Computed values

Compound	Symmetry	Case	Functional	Remark	Result
amorphous InGaZnO4 of low density (5.53 g/cm³)	-	In atom (bonded to 5 O; 3.16 Å from the defect) at an O vacancy holding two H (charge +2; as one H on metal and a hydroxyl; the missing O was bonded to 3 In and 1 Ga; nearest metals Ga at 1.9 Å, In at 2.3 Å, In at 2.4 Å, In at 2.6 Å and In at 3.5 Å)	LAK on r²SCAN geometries	such values missed their lab check, which had only other elements; a learned potential made the glass; includes a lasting rearrangement of the glass	C_Q(¹¹⁵In) 360 MHz
NiSi (nickel monosilicide)	#62	migration of the He interstitial, on the way He takes a site of Si and pushes that atom out, at the highest saddle for diffusion along [010], He next to 4 Ni and 3 Si, host Si displaced off the lattice sites	r2SCAN	-	ħω of He (softer of two modes perpendicular to the path, fixed host) 64 meV; vibrational quantum of He for the higher of two modes orthogonal to the reaction coordinate (rigid host) 86 meV
gas-phase reaction Nb(N(CH3)2)5 → Nb(N(CH3)2)4 + N(CH3)2	-	-	PBE0-D3(BJ)	not checked against measurements	enthalpy change for the reaction at 298 K 199.0 kJ mol⁻¹; reaction entropy ΔS at T = 298 K and p = 1 bar 216 J/(mol K)
α-Al₂O₃(0001) (hydroxylated, bridging OH: 15.3 nm⁻²)	-	band of the antisymmetric Si-C stretch of CH3 bonded to Si (mixed with the rock of CH3 bonded to Si; 2 modes per cell) at the reacting site after the step O-H* + SiMe3(NMe2) → O-SiMe3* + HNMe2, A_cell = 1.4 nm²	r²SCAN+rVV10	such values missed their lab check in r2SCAN+rVV10; the product may have lower forms	ω_harm (intensity-weighted mean) 659 cm⁻¹
unpassivated, adsorbate-free Si(001) surface, 2×1	-	reaction GeH2(g) → GeH2* (addition to dangling bonds; the Ge atom bridges the two sites) at neighbouring atoms of two dimers in one row (bare Si and bare Si), lateral cell area of 2.36 nm²	HSE06-D3(BJ)//r²SCAN+rVV10	r2SCAN+rVV10 missed its lab check on barriers; a barrierless path may exist; a lower path may exist; a state with two lone dangling bonds may have a lower, spin-polarized form	E_a from the adsorbed state 0.99 eV; E_TS − E(separated reactants) -2.04 eV; ΔE‡_rev 0.98 eV
gaseous HfH(NMe2)	-	name: (dimethylamido)hydridohafnium	B2GP-PLYP-D3(BJ)//ωB97X-D3(BJ)	not checked against measurements; spin-contaminated	vertical photodetachment energy of the anion 0.18 eV
4H-carborundum	-	O incorporated on the C sublattice (O_C), hexagonal C site, spin moment 0 μB in charge state +2 and 1 μB in charge state +1	HSE06	-	configuration coordinate displacement ΔQ for the +2/+1 transition 2.27 amu^½ Å; maximum atomic displacement between charge states +2 and +1 0.44 Å
pseudomorphic Au on bare TiN(100)	-	-	RPBE	the same calculation in r2SCAN+rVV10 missed its lab check on wetting; a layer relaxed to another structure in this method	energy per atom to add ML 3, referenced to strain-free bulk metal 0.03 eV